DFT results

rev-vdW-DF2//r²SCAN+rVV10 predicts that the reaction AsH2* + H* → AsH* + H2(g) (elimination from an adsorbed fragment; the group's H leaves with the other site's H) at two bonded surface atoms (Ga-AsH2 and P-H) on otherwise clean GaP(110) (1.25 nm² cell) (remark: not checked against measurements) has a reaction energy to the separated products of 0.58 eV, an energy change to the adsorbed products, before desorption of 0.54 eV and a gaseous product desorption energy of 0.04 eV.

PBE0-D3(BJ) on r²SCAN+rVV10 geometries gives the reaction Al-O + CH3OH → Al-OCH3 + H-O of one molecule with one Al-O bond in LaAlO3 in the amorphous state (at one 1.72 Å bond picked as typical, with the attacked Al bonded to 4 O, and the leaving O to 1 Al and 2 La at angles of 127° and 127° to the bond) (remark: the same calculation in r2SCAN+rVV10 missed its lab check on reaction energies; a learned potential made the glass; other bonds change too; the search is unsure in glasses with a metal; the molecule splits at another bond first; the attacked bond doesn't fully break) an overall reaction energy from the free gas molecule and guest-free glass to the product (negative if downhill) of 2.02 eV.

r²SCAN+rVV10 gives the reaction Si-CH3 + CH3OH → Si-OCH3 + CH4 of one molecule with one Si-CH3 bond in porous organosilica glass (SiCOH) with Me/Si = 2/3 (simulation cell: Si27C18O45H54) (lowest found in a search over such bonds) (remark: this method missed its lab check on reaction energies; the glass is a bond-switching model) an energy change on reaction (starting from the free gas and the empty glass, by-product lost to the gas phase, negative if energetically favoured) of -1.30 eV.

rev-vdW-DF2 on r²SCAN+rVV10 geometries gives the reaction Zr-O + NH3 → Zr-NH2 + H-O of one molecule with one Zr-O bond in amorphous Zr2Al2O7 (at one 2.17 Å bond picked as typical, with the attacked Zr bonded to 7 O, and the leaving O to 1 Al and 2 Zr at angles of 97° and 107° to the bond) (remark: the same calculation in r2SCAN+rVV10 missed its lab check on reaction energies; a learned potential made the glass; other bonds change too; the search is unsure in glasses with a metal; the attacked bond doesn't fully break) an overall reaction energy from the free gas molecule and guest-free glass to the product (negative if downhill) of 2.71 eV.